DFT results

PBEsol run on cubic PbGe (space group F4̄3m, cubic), at 4.5 GPa (remark: doubtful) finished: enthalpy relative to the NiAs type structure = 133.2 meV/atom
r2SCAN run on cubic manganese(II) sulfide (space group Fm3̄m, cubic), at 2 GPa (remark: doubtful: it includes the strain energy of another functional's geometry) finished: enthalpy relative to the NiAs type structure = -364.1 meV/atom